PBEsol run on wurtzite GaN in P63mc, S on N's site, charge +1 finished: distance from S to Ga (the 3 nearest Ga) = 2.23 Å, stretching force constant between S and Ga (the 3 nearest Ga) = 8.3 eV/Å², distance from S to Ga (the 4th nearest Ga) = 2.26 Å, stretching force constant between S and Ga (the 4th nearest Ga) = 7.1 eV/Å²